First-principles data

At the LDA level, vanadium selenide (VSe5) (space group Cmcm) shows a net spin moment of 0.16 μ_B/atom.
According to HSE06, TaGdNaKO5 (100) (space group P4/nmm) (d_slab = 11.3 Å) has a net spin moment of 0.78 μ_B/atom.
At the HSE06 level, Y2Fe3Al intermetallic (space group P63/mmc) shows a net spin moment of 1.19 μ_B/atom.
At the HSEsol level, Fe6GeGa (space group P-6m2) shows a net spin moment of 2.00 μ_B/atom.
According to r²SCAN, a (100) slab of strontium vanadium cobalt phosphide (SrVCoP2) (space group I-4m2) (d_slab = 3.8 Å) has a net spin moment of 0.79 μ_B/atom.
According to PBEsol, a (100) slab of Np2Ni2In intermetallic (space group P4/mbm) (d_slab = 7.0 Å) (remark: not the ground state) has a net spin moment of 1.53 μ_B/atom.
According to BEEF-vdW, a (10-10) film of Zr2NiZn3 intermetallic (approximately 9 Å thick, indexed in the ordered unit cell, with Hg on the outermost Zn sites) has a net spin moment of 0.17 μ_B/atom.
At the PBEsol level, the (010) surface of Cr2Ag2SbS6 (space group C2/m) (16.1 Å film) shows a net spin moment of 0.45 μ_B/atom.
According to PBEsol, a (100) slab of Fe4Co4Ni5 intermetallic (space group I4/m) (d_slab = 4.5 Å) has a net spin moment of 1.74 μ_B/atom.
According to TM, Cu4MnSe4 (space group I-42m) has a net spin moment of 0.34 μ_B/atom.
According to PBEsol, cerium scandium antimonide (CeScSb) (space group I4/mmm) has a net spin moment of 0.60 μ_B/atom.
According to r²SCAN, a (110) slab of Mn2CoZn intermetallic (space group F-43m) (d_slab = 4.0 Å) has a net spin moment of 2.37 μ_B/atom.
According to HISS, Pt2Ni8Ga intermetallic (space group C2/m) has a net spin moment of 0.67 μ_B/atom.
At the PBEsol level, a (110) film of IrCoAl2 intermetallic (roughly 10 Å in thickness, outermost Al sites occupied by Cu) shows a net spin moment of 0.11 μ_B/atom.
According to r²SCAN+rVV10, a sheet of MnSeF (space group P3m1) (4 layers) has a net spin moment of 1.33 μ_B/atom.
According to LDA, NiPbF6 (space group R-3) has a net spin moment of 0.25 μ_B/atom.
At the r²SCAN level, a (001) slab of MnNi2 intermetallic (space group I41/amd) (d_slab = 5.4 Å) shows a net spin moment of 1.79 μ_B/atom.
At the HSE06 level, titanium vanadium oxide (TiVO4) (space group P212121) shows a net spin moment of 0.17 μ_B/atom.
According to PBEsol, the (0001) surface of Co4Ni3 (space group P63/m) (7.9 Å film) has a net spin moment of 1.26 μ_B/atom.
According to AM05, cubic caesium silver iron chloride (110) (d_slab = 7.1 Å) (remark: not the ground state) has a net spin moment of 0.50 μ_B/atom.
At the HSE06 level, a (110) slab of MnCo2Ga8 intermetallic (space group Cmmm) (d_slab = 19.2 Å) shows a net spin moment of 0.41 μ_B/atom.
At the AM05 level, Ni2V2O7 (nickel(II) pyrovanadate) (space group C2/c) (remark: not the ground state) shows a net spin moment of 0.36 μ_B/atom.
At the HSE06 level, lead manganese oxide (PbMn2O6) (space group P-31m) (remark: not the ground state) shows a net spin moment of 0.67 μ_B/atom.
According to GAM, manganese hafnium zirconium sulfide (Mn2Hf2ZrS8) (space group C2) has a net spin moment of 0.77 μ_B/atom.